DFT results

formula  symmetry  functional  minimum vertical band gap from one-shot GW with spin-orbit coupling [eV]  smallest vertical gap minus band gap by single-shot GW including spin-orbit effects [eV]
GeNb9O9Cl20F  Cm  G₀W₀@r2SCAN (with r2SCAN's spin-orbit coupling added)  2.28  0.04